PTa₂ (I4/mcm) by PET-MAD-S 1.6 (machine-learned potential) → lowest optical phonon at the zone centre (negative if imaginary) 101.4 cm⁻¹
CO₂ (carbon dioxide) (P4₂/mnm), under an applied pressure of 2 GPa by DFT (LDA) → lowest optical phonon at the zone centre (negative if imaginary) 149.6 cm⁻¹
AlAs₂In₂Sb (Imm2) by PET-OMat-S (machine-learned potential) → lowest optical phonon at the zone centre (negative if imaginary) 47.26 cm⁻¹
B₂Fe₂Mg (I4/mmm) by MACE-MPA-0 (machine-learned potential) (remark: not the ground state) → lowest optical phonon at the zone centre (negative if imaginary) 170.0 cm⁻¹